First-principles data

At the DFT (PBEsol) level, CaZnSiTe4 (I-4) (remark: doubtful: the cell and its end members may not have kept one structure) shows an energy relative to the composition-weighted average of Ca2SiTe4 and Zn2SiTe4 in their I-42m forms of -19.27 meV per atom.